According to SevenNet-0 (machine-learned potential), SrAuO₂ in Cmmm has a mean atomic volume of 16.3 Å³ per atom.

At the PBEsol level, CsHgTlCl₆ in P312 (remark: doubtful) shows a mh* (harmonic average over directions) of 4.335 m_0.

At the LDA level, Ti₂TaCo in Ama2 shows an average DOS within approximately ±0.2 eV of the Fermi level of 1.190 states/eV per atom.

According to PBEsol+DMFT, Ag₂MnI₆ in Fm-3m has a largest local d moment surviving at long times in the paramagnet of 3.681 Bohr magnetons and a largest instantaneous d-shell moment m_inst of 3.857 Bohr magnetons.

According to HSE06, Ga4SnSb2Se in I-42m has a computed band gap Eg of 0.57 eV.

According to PET-OMat-S (machine-learned potential), Ta₂W₃Al₂ in R-3m has a lowest q = 0 optical phonon frequency ν_opt (minus sign if imaginary) of 92.82 1/cm.

According to PET-OMat-S (machine-learned potential), Nb₂Ru₅Al in Pmmm has a mean atomic volume of 15.0 Å³ per atom.

At the r²SCAN level, HfTiP in P-62m (uniaxially strained by +0.5% along [11-20]) shows a computed band gap Eg of 0.00 eV.

At the r²SCAN level, SrNiF4 in Cmcm (on the lattice of SrHgF4) shows a magnetic moment per atom of 0.33 μ_B/atom.

According to LDA, TaNbCN in R-3m (remark: doubtful: it includes the strain energy of another functional's geometry) has a heat of formation of -1.03 eV atom⁻¹.

At the r²SCAN level, K₂CdSnCl₆ in R3 (keeping the K₂CdSnBr₆ lattice) (remark: doubtful) shows an effective mass of electrons of 0.50 m_0.

According to rVV10, C₁₄H₁₄N₄O₆ in P-1 (uniaxially strained by +2.4% along [010]) has an effective mass of electrons of 4.58 m_0.

According to mBJ, Rb₂YBiS₄ in P2/m has an effective mass of electrons of 0.51 m_0.

According to PET-MAD-S 1.6+D3(BJ) (machine-learned potential), HgCd₃S₃Te in P3m1 has an elastic tensor component C44 of 11.75 GPa, a Poisson's ratio (Voigt–Reuss–Hill average) of 0.380, a polycrystalline longitudinal sound velocity of 3.541 km s⁻¹, a vt (polycrystal) of 1.560 km s⁻¹ and a Debye temperature derived from elastic moduli of 174.1 K.

According to PBEsol, La₄Al₃Cd in C2/m has a Debye temperature derived from elastic moduli of 257.3 K.

According to r²SCAN, Ba2NiF6 in I4/mmm has a heat of formation of -3.57 eV atom⁻¹.

At the SCAN+rVV10 level, YbPd₂Pt in P4/mmm (ε_biax = +0.8% in the (001) plane) (remark: 4f levels left out) shows a computed band gap Eg of 0.00 eV.

At the PET-OMAD-S (machine-learned potential) level, Ca2LaCuSe4 in Cmmm shows a bulk modulus of 49 GPa.

At the PBEsol level, MnMoIr₆ in P-6m2 (uud state) shows a computed band gap Eg of 0.00 eV.

According to r²SCAN, In₂AlP₂As in I4/mmm has an average DOS within approximately ±0.2 eV of the Fermi level of 0.445 states/eV per atom, a polycrystalline shear modulus in the Voigt-Reuss-Hill approximation of 43.28 GPa, a polycrystalline Young's modulus (Hill) of 111.2 GPa, an elastic tensor component C11 of 145.8 GPa, an elastic tensor component C12 of 66.31 GPa and an elastic tensor component C13 of 46.32 GPa.

At the MACE-MPA-0 (machine-learned potential) level, LaLuAl₂O₆ in P-3m1 shows a mean atomic volume of 12.5 Å³ per atom.

At the HSE06 level, GeBiSbTe₄ in Cm shows a computed minimum direct band gap of 0.556 eV. When GeBiSbTe4 (trigonal, R-3m) is measured, the band gap is 0.2 eV.

At the PBEsol level, LiZnCdGaSe4 in I-4 shows a mh* (harmonic average over directions) of 0.400 m_0.

According to r²SCAN, MgCdHg₂Se₄ in P-1 has a mean atomic volume of 26.9 Å³ per atom.